First-principles data

1. a-SiO2 terminated by OH at an areal density of 4.1 nm⁻², band of the symmetric Si-O stretch of OH bonded to Si (one mode per cell) at the reacting site before the step O-H* + (O)2Hf(NEtMe)2* → (O)3Hf(NEtMe)* + HNEtMe (earlier: Hf(NEtMe)4 binds at O-H and loses NEtMe as HNEtMe, then the grafted group loses NEtMe as HNEtMe to another O-H), cell covering 1.5 square nanometres: PBEsol (remark: one small patch, and a learned potential made the glass) mean bond length ⟨r⟩ of the stretching bonds 1.631 Å